Simulation summary

| compound | space group | case | method | remark | average change in bond distances from the unrelaxed bulk cut to the optimized geometry [%] | maximum transverse internuclear separation d_max in the wire [Å] |
|---|---|---|---|---|---|---|
| Co | P63/mmc | freestanding nanowire (growth direction [0001], diameter 0.45 nm), 6 atoms per repeat | PBEsol | - | -4.0 | 2.6 |
| Al3Ti | I4/mmm | free-standing 0.61 nm diameter [001] nanowire, D022 structure, 16 atoms per repeat, as Al12Ti4 | r2SCAN | partly reconstructed from the ideal cut; magnetic here, unlike the bulk, perhaps spuriously | 4.7 | 5.2 |
| Ir | Fm-3m | freestanding nanowire (growth direction [110], diameter 0.63 nm), 6 atoms per repeat | r2SCAN | the relaxation wasn't fully converged; magnetic here, unlike the bulk, perhaps spuriously | -2.9 | 5.5 |
| Ag | Fm-3m | free-standing 0.98 nm diameter [111] nanowire, 31 atoms per repeat | r2SCAN | - | -1.5 | 8.5 |